Cs8PtAu6 in Fm-3m by HSE06 => theoretical smallest valence-to-conduction band separation at the same k-point 1.74 eV, theoretical band-gap energy (incl. SOC) 1.50 eV
MnAl3 in I4/mmm, (112) surface by r2SCAN => surface energy per unit area 0.91 J/m^2
Sc3Rh4Zn5 in P-3m1 by r2SCAN => volume per atom 15.2 A^3/atom
Y2MnFeCo2Si4 in P-4m2 by r2SCAN => ρ_calc 5.77 g cm⁻³, energy above the lowest-energy combination of other phases 2 meV per atom, E_coh per atom 5.11 eV/atom, density of states at the Fermi level 0.38 per eV per atom
GdSc3O6 in Pc by r2SCAN (remark: the magnetic order is undecided) => maximum on-site magnetic moment 6.85 μ_B, energy change from FM to the most stable non-FM ordering -2 meV per magnetic atom
Bi4Fe2O9 in P1 by r2SCAN+rVV10 => volume per atom 15.6 A^3/atom
VZn2 in P6/mmm by r2SCAN+D4 => G 78 GPa, Young's modulus 189 GPa
Cu3Mg3MnO8 in C2/m by r2SCAN+rVV10 => G 78 GPa, Young's modulus 199 GPa